DFT results

KLiNb2Se6 [R3]; DFT-LDA; formation energy: -0.89 eV/atom
ZrW₃Si₂ [Fmm2]; HSE06 hybrid DFT (remark: doubtful: it includes the strain energy of another functional's geometry); formation energy: -0.25 eV/atom
PdAu₆ [R-3m]; MS-PBEl (remark: doubtful: it includes the strain energy of another functional's geometry); formation energy: -0.02 eV/atom
Sc6Bi2SbTe3 [C2/m]; GGA-PBEsol; formation energy: -1.01 eV/atom
Sc₂O₃ [R3m]; GGA-PBEsol; formation energy: -3.52 eV/atom [expt.: Sc2O3 (Ia-3): formation enthalpy = -1910.6 kJ/mol, or -3.9604 eV/atom]
CuSbSn [R-3m]; r2SCAN meta-GGA (remark: doubtful: it includes the strain energy of another functional's geometry); formation energy: 0.13 eV/atom
ScICl [P1], P1 configuration; r2SCAN+D3(BJ) (remark: doubtful: it includes the strain energy of another functional's geometry); formation energy: -1.86 eV/atom
NaAc2FeSe6 [Fm-3m]; r2SCAN meta-GGA; formation energy: -1.22 eV/atom